DFT results

Compound; Method; Shortest Bi-N bond in the coordination sphere of the central atom [angstrom]; Longest bismuth-nitrogen distance from centre to ligand [angstrom]; Intrinsic atomic orbital charge on the central Bi [e]; Bader charge of the central Bi atom [e]
gaseous Bi(NiPr2)3; PBE0-D3(BJ); 2.143; 2.154; 1.07; 1.50